HSE06 on r2SCAN+rVV10 geometries gives Ce-doped polar orthorhombic Hf0.5Zr0.5O2 (Pca2₁) with Ce on 12.5% of cation sites (film orientation (001), biaxial strain 0%, one Hf14Zr14Ce4O64 SQS, switching path: uniform, via Pbcm, oxygen through the cation planes) a theoretical band gap (at the transition state) of 3.81 eV. HSE06 on r2SCAN+rVV10 geometries gives zinc blende Al0.67Sc0.33N with Hf on 2.08% of the cation sites and C on 2.08% of the anion sites (stress-free, one quasi-random Al31Sc16HfCN47 cell) (remark: this method missed its lab check) a theoretical band gap (counting any defect levels) of 3.11 eV. r2SCAN+rVV10 predicts that Pca2_1 Hf0.5Zr0.5O2:Mg with 3.12% Mg on the cation sublattice and 1.56% compensating plus 1.56% uncompensated V_O on the O sublattice (fully relaxed, single Zr16Hf15MgO62 SQS) (remark: not checked against measurements) has a theoretical band gap (counting any defect levels) of 1.75 eV. HSE06 on r2SCAN+rVV10 geometries predicts that perovskite CaTiO3 with 1 Nd for Ca and 1 Al for Ti in 8 formula units (one quasi-random cell, stress-free, space group P1) (remark: not checked against measurements; 4f levels left out) has a theoretical band gap of 3.92 eV. HSE06 on r2SCAN+rVV10 geometries gives wurtzite-type Al0.75Sc0.25N doped with hafnium on 2.08% of the cation sites and carbon on 2.08% of the anion sites (zero stress, single Al35Sc12HfCN47 SQS, homogeneous polarization switching via the nonpolar h-BN-like phase) a theoretical band gap (at the transition state) of 2.93 eV. HSE06 on r2SCAN+rVV10 geometries predicts that a rutile cell of 16 TiO2 formula units in which 2 Al and 1 Mo occupy Ti sites (lowest-energy configuration found, relaxed to zero stress, space group Cm) (remark: not checked against measurements) has a theoretical band gap of 3.04 eV. DD-PBE0 on r2SCAN+rVV10 geometries gives anatase TiO2 with 2 Al for Ti and 1 O vacancy in 32 formula units (lowest arrangement found, stress-free, space group C2/m) (remark: not checked against measurements) a theoretical band gap of 3.70 eV. HSE06 on r2SCAN+rVV10 geometries predicts that a bilayer of HfSSe (S-Hf-Se from the bottom) in AbC AbC stacking (site letters run upward through the stack, cations lowercase and anions uppercase) (remark: not checked against measurements) has a theoretical band gap of 1.47 eV.